{"formula": "amorphous Si56H44 at 1.948 g/cm³", "xc": "r2SCAN+rVV10", "remark": "a learned potential made the glass", "mean Born charge (H) [e]": -0.58, "mean Born charge (Si) [e]": 0.46}
{"formula": "a-Hf–La–O (28.2 at.% Hf, 6.2 at.% La and 65.6 at.% O)", "xc": "r2SCAN+rVV10", "remark": "a learned potential made the glass", "mean Born charge (Hf) [e]": 4.93, "mean Born charge (La) [e]": 4.30, "mean Born charge (O) [e]": -2.52}